First-principles data

Ti2CN (space group P4/mmm, #123) was studied in DFT-r2SCAN, where its C11 equals 559 GPa, its C12 equals 155 GPa, its C13 equals 132 GPa, its C33 equals 587 GPa, its C44 equals 210 GPa and its C66 equals 223 GPa.

Within DFT-r2SCAN, Sc4BiSbSe2 (space group P2/m, #10) is found to have a C44 of 61.4 GPa, a C55 of 60.7 GPa, a C66 of 45.4 GPa, a C15 of -17.1 GPa, a C25 of 17.6 GPa and a C35 of 0.3 GPa.

Within DFT-r2SCAN, L12 MgAg3 is found to have a C11 of 100 GPa, a C12 of 81.8 GPa and a C44 of 46.1 GPa.

Within DFT-r2SCAN, Au4InSb (space group Cm, #8) is found to have a C44 of 6.2 GPa, a C55 of 6.3 GPa, a C66 of 5.3 GPa, a C15 of 3.0 GPa, a C25 of 0.0 GPa and a C35 of -9.8 GPa.

AuGeSe3 (space group C2/m) was studied in r2SCAN+rVV10, where its C46 equals 2.1 GPa.

Within DFT-r2SCAN, Zr2S3 (space group C2/m, #12) is found to have a C46 of 16.3 GPa.

CsAgBr2 (space group P4/nmm) was studied in r2SCAN+rVV10, where its C11 equals 25.1 GPa, its C12 equals 22.9 GPa, its C13 equals 10.2 GPa, its C33 equals 41.0 GPa, its C44 equals 3.5 GPa and its C66 equals 14.5 GPa.

ScAuSi (space group P6_3mc, #186) was studied in DFT-r2SCAN, where its C11 equals 225 GPa, its C12 equals 117 GPa, its C13 equals 68.3 GPa, its C33 equals 174 GPa and its C44 equals 73.1 GPa.

Within DFT-r2SCAN, LaMg2Ru (space group Cmcm, #63) is found to have a C11 of 83.2 GPa, a C12 of 22.1 GPa, a C13 of 45.4 GPa, a C22 of 84.6 GPa, a C23 of 37.5 GPa and a C33 of 60.8 GPa.

AgSc(SO4)2 (space group C2/m, #12) was studied in DFT-r2SCAN, where its C11 equals 77.3 GPa, its C12 equals 44.3 GPa, its C13 equals 25.1 GPa, its C22 equals 141 GPa, its C23 equals 39.2 GPa and its C33 equals 47.6 GPa.

Within r2SCAN+rVV10, Ba3CaPd2 (space group C2/m, #12) is found to have a C46 of 1.5 GPa.

Within DFT-r2SCAN, LaNiCu (space group Pmma, #51) is found to have a C44 of 14.9 GPa, a C55 of 14.8 GPa and a C66 of 17.6 GPa.

Ba4PtCu3 (space group Pmm2) was studied in DFT-r2SCAN, where its C44 equals 12.1 GPa, its C55 equals 13.9 GPa and its C66 equals 12.6 GPa.

Within DFT-r2SCAN, Ta2IrAl3 (space group P6_3/mmc, #194) is found to have a C11 of 344 GPa, a C12 of 116 GPa, a C13 of 130 GPa, a C33 of 378 GPa and a C44 of 127 GPa.

Ti6MoCo5 (space group Immm, #71) was studied in DFT-r2SCAN, where its C44 equals 79.3 GPa, its C55 equals 95.8 GPa and its C66 equals 80.7 GPa.

Sr3PdZn (space group P21/m) was studied in DFT-r2SCAN, where its C44 equals 13.2 GPa, its C55 equals 7.5 GPa, its C66 equals 13.2 GPa, its C15 equals 8.0 GPa, its C25 equals -3.4 GPa and its C35 equals -2.8 GPa.